| formula | space group | system | method | result |
|---|---|---|---|---|
| ZrSe3 | - | sheet, +1.6% biaxial strain in its plane | DFT-PBEsol | electron affinity (EA) 4.91 eV |
| Pd2AuHg | Fm-3m | - | DFT (LDA) | DOS within ~0.2 eV of EF 0.295 states/eV per atom; avg. Fermi velocity vF 8.098 10⁵ m/s |
| TaW7 | C2/m | -1.5% biaxial strain in the (001) plane | BLYP | DOS within ~0.2 eV of EF 0.423 states/eV per atom |
| HfZr2N3 | P-3m1 | +2.4% uniaxial strain along [11-20], other dimensions held | WC | DOS within ~0.4 eV of EF 0.328 states/eV per atom |